DFT results

With DFT (r2SCAN), we obtain for the (010) surface of Nb2BC [Cmcm] (remark: on the Nb side of (010), next to Nb) an energy of H2O's fragments side by side in r2SCAN of -3.04 eV.
With r2SCAN+rVV10, we obtain for Ca6N2Te3 [R-3c, no. 167] a net moment of 0.00 μB/atom.
Calculations on BaY2Hf4Se12 [C2/m] with r2SCAN+rVV10 yield a net moment of 0.00 μB/atom.
With hybrid DFT (HSE06), we obtain for CoPSe [Pbca, no. 61] a computed least direct gap of 1.79 eV and a computed band gap with spin-orbit coupling of 1.46 eV.
With r2SCAN+rVV10, we obtain for Cs3Ga2AlTe6 [I4/mcm, no. 140] a volume of 36.5 Å³/atom.
With G0W0 with spin-orbit coupling, we obtain for orthorhombic LaInO3 [Pnma, no. 62] a computed band gap of 4.69 eV.
Calculations on the (10-12) surface of Mo2ZnN [P63/mmc] with DFT (PBEsol) yield a surface energy of 2.19 J/m2.
With hybrid DFT (HSE06), we obtain for SiS2 [P21/c, no. 14] a computed band gap of 4.13 eV.
With DFT (r2SCAN), we obtain for LuHf2ZrN5 [Cm, no. 8] a volume of 14.2 Å³/atom.
Calculations on Cu12Al13SiO27F [Pm, no. 6] with r2SCAN+U+rVV10 yield a net moment of 0.00 μB/atom.
Calculations on Na2Mg5HfTa4Ru4 [P4mm, no. 99] with DFT (PBEsol) yield a shear modulus of 35 GPa and a Young's modulus of 89 GPa.
Calculations on TeSO5 [P212121, no. 19] with hybrid DFT (HSE06) yield a computed least direct gap of 4.98 eV and a computed band gap with spin-orbit coupling of 4.50 eV.